crystal & space group & case & method & result \\
\hline
Ruddlesden–Popper Li2SrTa2O7 & I4/mmm & +1.2% biaxial strain in the (001) plane & PBE & wavenumber of the lowest-lying optical phonon at the Brillouin zone centre (negative if imaginary) 48.56 cm⁻¹ \\
ordered Sc0.4In0.2Al0.4N & R-3m & R-3m order with 25% unlike pairs & PET-OMat-S (machine-learned potential) & volume 10.6 A^3/atom \\